rev-vdW-DF2 predicts that an ordered monolayer of the alkene C10H20 (Ge-H* + R-CH=CH2 → Ge-CH2CH2R*, R = octyl) on H-passivated Ge(111) surface with one H per top-layer Ge (4.81 molecules/nm², 2 per cell) has a number of gauche bonds in the tails of 0 per cell, a mean number of bonds to the surface of 1 per molecule and a mean bond length from the molecule's C to the surface's Ge of 2.01 Å.